Computed values

DFT (PBE) gives the Ca-Hf-Ni compound CaHfNi10 (space group P6/mmm, No. 191) an electronic density of states near the Fermi level (within about 0.4 eV) of 1.090 states/eV per atom, a spin polarisation in the vicinity of the Fermi level of -27.32 % and a maximum local spin moment of 0.344 μB.

SCAN gives neutral Sn on the Mg site in antifluorite Mg2Sn (24-atom host supercell, Sn-rich regime) (remark: doubtful) a defect formation energy of 0.60 eV.